Computed values

Calculations on an Al-on-Si substitution complexed with H in an interstitial position in sinoite (Si2N2O) (charge +1, spin 1/2, about C1 symmetry, nucleus: N with 3 Si at 1.72 to 1.76 Å, 2.76 Å from the atom with the most spin) with r2SCAN on HSE06 geometries yield a ¹⁴N NQCC of -1.86 MHz and a N↑ − N↓ in the atom's Voronoi cell of 0.056 electrons.